Simulation summary

At the r2SCAN molecular dynamics level, a primary knock-on oxygen atom in Hf1 O2 (monoclinic baddeleyite structure, axes a < b < c, β = 99°, bonded to 3 Hf, 192-atom cell at 0 K, kicked about 3° off the line of one of its bonds, towards that neighbour, 3° from pointing at a bonded neighbour, 68° from the c axis, on a line that passes 0.1 Å from the Hf atom 2.0 Å ahead, one trajectory after a recoil of 35.7 eV) (remark: the pseudopotentials are a few % off in the closest collision) shows a PKA kinetic energy at t = 311.65 fs of 0.25 eV, a PKA kinetic energy at t = 469.15 fs of 0.04 eV and a PKA kinetic energy at t = 701.64 fs of 0.10 eV.